Computed values

A neutral nitrogen vacancy (Vac(N)) in barium vanadium nitride Ba2VN3 [Cmce, #64] (N-rich chemical potentials) was studied in r2SCAN, where its ΔEf equals 3.25 eV. A neutral nitrogen vacancy (VN) in Zr6ON5 [C2/m, #12] (N-rich chemical potentials) was studied in r2SCAN, where its ΔEf equals 3.46 eV.